| Compound | Space group | Functional | Result |
|---|---|---|---|
| SnPt₇Sb₂ | I4/mmm, #139 | r²SCAN | Pt 5d electron count per atom (filled states) 9.1; DOS-weighted average of E − E_F over occupied Pt 5d states -3.57 eV; Sn 5s electron count per atom (filled states) 1.4; DOS-weighted average of E − E_F over occupied Sn 5s states -8.50 eV; Sn 5p electron count per atom (filled states) 2.6; DOS-weighted average of E − E_F over occupied Sn 5p states -5.32 eV |
| NbRhCa₂O₆ | P2₁/c, #14 | r²SCAN+SOC | spin splitting of the valence band 0.00 meV; valence-band spin-splitting constant 0.00 eV Å; conduction band spin-splitting energy 0.00 meV; conduction band spin splitting parameter α_c 0.00 eV Å |
| Ba₄AsPBr₂ | P2/m, #10 | r²SCAN+rVV10 | main component V_zz of the EFG tensor at As 3.24 ×10²¹ V/m²; EFG asymmetry parameter η at the As site 0.10; abs(C_Q) for As 24.4 MHz; highest-frequency As NQR line 12.2 MHz; main component V_zz of the EFG tensor at P 1.30 ×10²¹ V/m²; EFG asymmetry parameter η at the P site 0.11 |
| Sr3YCoO6 | R-3c | r²SCAN+U | energy above hull (E_hull) 0.0 meV atom⁻¹; density 5.58 g/cm3 |